2H-VSe2 (space group P63/mmc) by r2SCAN+D4 → highest magnetic moment on any atom 1.05 μ_B, volume magnetization μ_0M 0.00 T, min(E_non-FM) − E_FM -2 meV per magnetic atom